First-principles data

Compound & System & Method & Remark & Distance from Cl to the nearest host atom [Å] & Coordination number of Cl \\
\hline
excess chlorine atom in a-Ru$_{70}$Ta$_{30}$ & mean over cells, at the most stable site & DFT (r2SCAN) & a most stable site has a host atom moved to another place, and a lower one may have been missed; a learned potential made the glass & 2.32 & 6.3 \\
excess chlorine atom in a-Ta$_{75}$Si$_{25}$ & mean over cells, at the highest saddle of the easiest endless path & DFT (r2SCAN) & a learned potential made the glass & 2.33 & 5 \\